DFT results

## CaLaCu (Cmcm)
DFT-r2SCAN results
real relative permittivity (n² − k²) at 633 nm: -7.5
Im(ε) at 633 nm: 9.1

## LiTl$_3$Np$_2$Te$_6$ (C2/m)
r²SCAN+rVV10 results
mean atomic volume: 34 Å^3/atom

## AgHgCl (Pmn2$_1$)
r²SCAN+rVV10 results
Bader volume averaged over Ag sites: 18.5 Å^3
Bader volume averaged over Hg sites: 26.6 Å^3
Bader volume averaged over Cl sites: 25.3 Å^3

## Y$_5$Ru$_4$Sn (P4/mmm)
DFT-r2SCAN results
density of states at the Fermi level with spin-orbit coupling: 0.47 per eV per atom

## Sc$_6$Sb$_3$AsSe$_2$ (C2/m)
DFT-r2SCAN results
average imaginary part of the interband relative permittivity (800–2500 nm): 7.1

## MnAl$_2$Sb$_2$(PO$_4$)$_6$ (R$\bar{3}$)
r²SCAN+U results
elastic stiffness C15: 7.1 GPa

## ZnGa$_6$Al (Amm2)
DFT-r2SCAN results
real relative permittivity (n² − k²) at 633 nm: -34
Im(ε) at 633 nm: 42

## HfGa2Al3 (P-4m2)
DFT-r2SCAN results
density of states at the Fermi level with spin-orbit coupling: 0.30 per eV per atom

## Mg5Rh2Pd (Pbam)
DFT-r2SCAN results
width of the photon-energy range with hyperbolic dispersion: 0.00 eV
average imaginary part of the interband relative permittivity (800–2500 nm): 32

## C$_{10}$H$_{18}$P$_2$Sn (C2/c)
r²SCAN+rVV10 shifted to the HSE06 gap results
refractive index in the long-wavelength limit: 1.97
clamped-ion dielectric permittivity ε(∞): 3.87
optical constant n at 589 nm: 2.07
double refraction at long wavelengths: 0.177
refractive-index anisotropy at 589 nm: 0.245
Abbe number V$_d$: 12

## CaMnCoP2 (I-4m2)
DFT-r2SCAN results
imaginary part of the dielectric constant due to interband transitions at 3 eV: 9.7
imaginary part of the dielectric constant due to interband transitions at 5 eV: 8.0

## C$_8$H$_7$KS$_2$ (P2$_1$/c)
r²SCAN+rVV10 results
electron band mass: 5.30 m_e

## Y$_3$BiS$_2$ (P$\bar{3}$m1)
DFT-r2SCAN results
unscreened Drude ħω_p: 3.12 eV
minimum unscreened ħω_p over polarizations: 2.17 eV
lowest plasmon frequency: 16.40 eV
LSPR quality factor −ε′/ε″ (λ = 633 nm): 0.71
solar absorptance of an opaque sample: 48 %
light transmittance τ$_v$ of a 10 nm layer: 58 %

## Am(CN2)Cl (P21/m)
DFT-HSE06 results
theoretical VBM–CBM gap: 2.1 eV

## Ti2V2Al3 (Cmmm)
DFT-r2SCAN results
lightness (L*): 80
CIE a*: 1
CIELAB yellow-blue coordinate b*: 5
C*: 5

## Na$_3$AuO$_2$ (P4$_2$/mnm)
DFT-r2SCAN results
effective mass of conduction electrons within the a–b plane: 1.4 m_e
electron effective mass along the c axis: 1.7 m_e